Calculated properties

Formula & Symmetry & Case & Functional & Result \\
\hline
orthorhombic Au$_2$Ir$_3$Te$_9$ & Cmcm, No. 63 & - & r2SCAN meta-GGA & volume 26 A^3/atom \\
monoclinic Rb$_3$LiO$_2$ & C2/m, No. 12 & - & r2SCAN meta-GGA & D$_{calc}$ 3.80 g cm⁻³; formation energy with respect to competing phases 39 meV per atom; E$_{coh}$ 2.84 eV atom⁻¹ \\
orthorhombic MoIrPt$_7$ & Fmm2, No. 42 & - & DFT-LDA & magnetization M 0.0 Bohr magnetons per atom \\
rhombohedral Sb$_2$Te$_2$S & R$\bar{3}$m, No. 166 & - & r2SCAN+rVV10 & magnetization M 0.0 Bohr magnetons per atom \\
monoclinic Cu$_2$Ti$_4$O$_9$ & C2/m, No. 12 & - & r2SCAN meta-GGA & calculated E$_g$ 1.2 eV \\
orthorhombic Mn$_2$FeRh$_4$Sn & Pmmn, No. 59 & (001) slab & r2SCAN meta-GGA & E$_{surf}$ 1.6 J/m^2 \\
monoclinic SiSeS & P2$_1$/c, No. 14 & - & a fit to the RPA's screening (on r2SCAN's bands) & screening parameter μ 1.22 Å⁻¹ \\
orthorhombic BeGaAlO$_4$ & Pnma, No. 62 & - & r2SCAN meta-GGA & B$_0$ 228 GPa \\
monoclinic HfTi$_3$Si$_4$ & Pm, No. 6 & - & r2SCAN meta-GGA & ΔH$_f$ -0.8 eV atom⁻¹ \\
TbYPt₆ & No. 225 & - & r2SCAN+rVV10 & D$_{calc}$ 17.30 g cm⁻³; formation energy with respect to competing phases 0 meV per atom; DOS at E$_F$ 0.72 per eV per atom \\
hexagonal CrRuP & P$\bar{6}$2m, No. 189 & - & GGA-PBEsol & shear modulus μ 113 GPa; Young modulus 290 GPa \\
KTiON & Pca21 & - & r2SCANh & volume 16 A^3/atom \\